Calculated properties

## tetragonal LuCuNiGe2 [I-4m2]
HSE results
calculated band gap: 0.0 eV

## orthorhombic ordered Sc3Te0.5Se0.5 [Amm2], (001)-plane biaxial strain: +3%
HSE results
calculated band gap: 0.0 eV

## orthorhombic Ba4AsCl5 [Immm], in the unit cell of Ba4AsBr5
LDA results
calculated band gap: 1.5 eV

## hexagonal ordered BCl1.5I1.5 [P-6], pressurized to 1 GPa
HSE06+D3 results
calculated band gap: 3.5 eV